Computed values

According to r2SCAN+rVV10, the Ga2In≡As• dangling-bond center near the Al$_2$O$_3$/In$_{0.5}$Ga$_{0.5}$As(110) interface (1.0 Å into the In0.5Ga0.5As from interface 1, the upper (110) face of In0.5Ga0.5As against Al2O3, total charge 0, reaction: As• + H2O → As-OH + H) (remark: one path at one site in one model; the released atom ends up bonded, not free; an end point may not be fully relaxed; the climb out of an intermediate well exceeds this barrier; more than one step, with one saddle converged; not checked against measurements) has an activation energy for the reverse reaction, E$_a$,r of 0.21 eV.
According to ωB97M-V//r2SCAN+rVV10, the etch step (*O)2Si(OH)2 + HCl(g) + H2O(g) → (*O)2SiCl(OH) + H2O(g) + H2O(g) (HCl replacing OH, with H2O as the proton's relay) on hydroxylated low-quartz SiO$_2$(0001) with 9.7 geminal Si-OH per nm² (in-plane supercell area: 1.44 nm2) (remark: r2SCAN+rVV10 missed its lab check on barriers; a higher saddle may lie on the way; the saddle covers only a later part of the step; the saddle covers only part of the step) has a barrier for the reverse step, starting from the adsorbed products of 0.51 eV.
According to RPBE//r2SCAN+rVV10, the etch step (*Ge)GeCl3 → *GeCl + GeCl2(g) (GeCl2 leaving; once the site has reacted with 2 HCl) on Cl-covered Si$_{0.5}$Ge$_{0.5}$(100) surface (2×1, 1 Cl on each dimer atom) (the Ge atom with initial neighbours Cl 2.15 Å, Cl 2.15 Å, Cl 2.16 Å, Ge 2.49 Å, cleaving both its 2.15 Å and its 2.49 Å bond, 1.22 nm² slab cell) (remark: r2SCAN+rVV10 missed its lab check on barriers; includes the strain of a crowded layer; may include the relief of strain in an etched pit; one random arrangement of the alloy) has a ΔE‡_rev (adsorbed products → TS) of 1.41 eV.
According to r2SCAN+rVV10, the reaction O-GaEt2* + H2O → O-GaEt(OH)* + C2H6 (co-reactant's ligand exchange; following O-H* + GaEt3 → O-GaEt2* + C2H6; the grafted Ga is bonded to one O and one OH of the surface) on hydroxylated monoclinic-phase HfO$_2$ (-111), OH site density 2.3 per nm² terminal plus 2.3 per nm² bridging (1.31 nm² simulation cell) (remark: this method missed its lab check on barriers; a higher saddle may lie on the way; the barrier may be largely the molecule's release from another site; the saddle covers only a later part of the step; the saddle covers only part of the step) has a ΔE‡_rev (adsorbed products) of 1.93 eV.
According to HSE, Ge dangling bond with two Ge and one O back bonds near the Ge(001)/SiO$_2$ interface (0.6 Å into the Ge from interface 1, total charge 0, reaction: Ge• + HCl → Ge-Cl + H) (remark: one path at one site in one model; a route with other bond changes is lower; the released atom ends up bonded, not free; an end point may not be fully relaxed; may include a change elsewhere in the stack; more than one step, with one saddle converged; not checked against measurements) has an activation energy for the reverse reaction, E$_a$,r of 0.72 eV.
According to RPBE//r2SCAN+rVV10, the etch step *AlF + *O + HF(g) + H2O(g) → *AlF-F + *O-H + H2O(g) (HF splitting its H-F bond over AlF and O, with H2O as the proton's relay) on amorphous Al$_2$O$_3$ with 7.2 × 10¹⁴ F atoms/cm² (at a site with one Al, initially bonded to F at 1.78 Å and to O at 1.80, 1.88, 1.88 and 1.88 Å, 1.11 nm² cell) (remark: not checked against measurements; a barrierless path may exist; a higher saddle may lie on the way; a lower path may exist; a surface atom is also pulled from its site; one patch of a glass that a learned potential made; one site of one small amorphous model; the saddle covers only a later part of the step; the saddle covers only part of the step; the surface is metastable, as it has a lower form) has a ΔE‡_rev (adsorbed products → TS) of 0.01 eV.
At the r2SCAN+rVV10 level, the reaction GeH3SiH3(g) → GeH3* + SiH3* (dissociative adsorption) at two bonded surface atoms (bare Ge and bare Ge) on otherwise hydrogen-covered germanium (110) surface (1.36 nm² simulation cell) (remark: this method missed its lab check on barriers; a lower path may exist; other bonds change too; the product isn't quite the equation's) shows a backward reaction barrier of 0.63 eV.
According to HSE06-D3(BJ)//r2SCAN+rVV10, the etch step *AlF + HF(g) → *AlF-F + H (on 1 N) (HF splitting its H-F bond) on AlN(0001) at 0.75 monolayer F coverage (per outermost Al atom) (at a site with one Al that starts bonded to F at 1.67, N at 1.91, N at 1.93 and N at 1.93 Å, 1.00 nm² cell) (remark: not checked against measurements; a higher saddle may lie on the way; the polar slab has an unscreened field; the saddle covers only a later part of the step; the saddle covers only part of the step) has a ΔE‡_rev of 0.81 eV.